{"formula": "ZrAuIn", "sg": "F-43m", "xc": "r²SCAN", "Bader charge of Au [e]": -1.84}
{"formula": "Ca2AuBi", "sg": "Fm-3m", "xc": "r²SCAN", "Bader charge of Au [e]": -1.27}